Computed values

the aqueous cleavage of the Ge-O bond of Ge(OH)2F-OSiH3 (a cluster model of SiGe's oxide) by OH⁻, 3 further explicit waters, etchant at 1 mol/L, associative path
functional: LC-ωPBE-D3(BJ)/SMD//B3LYP-D4
remark: this method missed its lab check; the change with temperature is unreliable
log10 of the Eyring rate per bond in s⁻¹ (80 °C, 1 mol/L of etchant): 5.5

OH⁻ attack with Si–N bond breaking at the Si(OH)₂-NH site of a Si(OH)₂NH(SiH₂NH)₂ ring cluster representing silicon nitride in aqueous medium, 3 additional explicit water molecules, 1 M etchant, associative mechanism
functional: r2SCAN-D4/SMD//B3LYP-D4
remark: this method missed its lab check; the change with temperature is unreliable; ωB97M-V's Si-N barriers are far below those from measured etch rates
log10 of the Eyring rate per bond in s⁻¹ (80 °C, 1 mol/L of etchant): 4.6

aqueous cleavage of the Si-O bond of Si(OH)3-OSO2OH (a cluster model of SiO2 in sulfuric acid) by H3PO4, 3 additional explicit water molecules, 1 M etchant, associative mechanism
functional: LC-ωPBE-D3(BJ)/SMD//B3LYP-D4
remark: this method missed its lab check; the change with temperature is unreliable
log10 of the Eyring rate per bond in s⁻¹ (80 °C, 1 mol/L of etchant): 7.3
log10 of the Eyring rate per bond in s⁻¹ (160 °C, 1 mol/L of etchant): 8.0

NH₄⁺-assisted cleavage by F⁻ of the Si–O bond in a SiF₃-OSiH₃ cluster representing SiO₂ in water, extra explicit H2O: 3, etchant: 1 mol/L, preassociated, mechanism: associative
functional: LC-ωPBE-D3(BJ)/SMD//B3LYP-D4
remark: this method missed its lab check; the change with temperature is unreliable
log10 of the Eyring rate per bond in s⁻¹ (80 °C, 1 mol/L of preassociated etchant): 6.3

oxidative attack of peracetic acid on the Ge–Si bond of Ge(GeH₃)₂(OH)–SiH₃ (a cluster mimicking SiGe) in aqueous medium, reactants plus 3 explicit H2O, etchant conc. 1 M, multistep oxidative route
functional: LC-ωPBE-D3(BJ)/SMD//B3LYP-D4
remark: this method missed its lab check; the change with temperature is unreliable; the vibrations don't confirm a saddle; ωB97M-V's barriers for Ge and SiGe are far above those from measured etch rates
log10 of the Eyring rate per bond in s⁻¹ (80 °C, 1 mol/L of etchant): -1.7

aqueous cleavage of the Ge-F bond of [GeF5-F]²⁻ by OH⁻, 1 M etchant, +3 explicit H2O, dissociative route
functional: ωB97M-V/C-PCM//B3LYP-D4
remark: this method missed its lab check; the change with temperature is unreliable; continuum solvation is poor at so high a charge; rough, as its top isn't a saddle
log10 of the Eyring rate per bond in s⁻¹ (80 °C, 1 mol/L of etchant): -11.7

splitting of the silicon–hydrogen bond of Si(GeH₃)F₂–H (a cluster mimicking SiGe) by the OH⁻ anion in water, 3 additional explicit water molecules, 1 M etchant, associative mechanism
functional: ωB97M-V/C-PCM//B3LYP-D4
remark: this method missed its lab check; the change with temperature is unreliable; another path, with a much lower barrier, may be taken instead
log10 of the Eyring rate per bond in s⁻¹ (80 °C, 1 mol/L of etchant): 2.2

Si–Si bond rupture on H₂O attack in aqueous medium (silicon represented by the cluster Si(SiH₃)₃–SiH₃), model with 3 extra explicit waters, reacting directly in pure water without forming an adduct
functional: PBE0-D3(BJ)/SMD//B3LYP-D4
remark: this method missed its lab check; the change with temperature is unreliable
log10 of the Eyring rate per bond in s⁻¹ (80 °C, in pure water): -10.7
log10 of the Eyring rate per bond in s⁻¹ (160 °C, in pure water): -7.7

aqueous-phase scission of the silicon–oxygen bond in Si(OSiH₃)(OH)₂-OH (a molecular model for SiO₂) by HF, 3 additional explicit water molecules, 1 M etchant, associative mechanism
functional: r2SCAN-D4/SMD//B3LYP-D4
remark: this method missed its lab check; the change with temperature is unreliable
log10 of the Eyring rate per bond in s⁻¹ (80 °C, 1 mol/L of etchant): 4.2

aqueous Si(OSiH₃)(OH)₂-OSiH₃ + H₂O₂ reaction (Si–O cleaved, etchant O–O bond preserved, SiO₂ cluster model), 3 additional explicit water molecules, 1 M etchant, associative mechanism
functional: LC-ωPBE-D3(BJ)/SMD//B3LYP-D4
remark: this method missed its lab check; the change with temperature is unreliable
log10 of the Eyring rate per bond in s⁻¹ (80 °C, 1 mol/L of etchant): -1.8

Si–C bond cleavage in the low-k organosilicate cluster model SiF₃–CH₃ by F⁻ with NH₄⁺ in aqueous solution, extra explicit H2O: 3, etchant: 1 mol/L, preassociated, mechanism: associative
functional: ωB97M-V/C-PCM//B3LYP-D4
remark: this method missed its lab check; the change with temperature is unreliable
log10 of the Eyring rate per bond in s⁻¹ (80 °C, 1 mol/L of preassociated etchant): -7.0

F⁻-induced Si–Si bond scission in the silicon model cluster SiH₂F–SiH₃ in water, 3 additional explicit water molecules, 1 M etchant, associative mechanism
functional: PBE0-D3(BJ)/SMD//B3LYP-D4
remark: this method missed its lab check; the change with temperature is unreliable; rough, as its top isn't a saddle
log10 of the Eyring rate per bond in s⁻¹ (80 °C, 1 mol/L of etchant): 0.4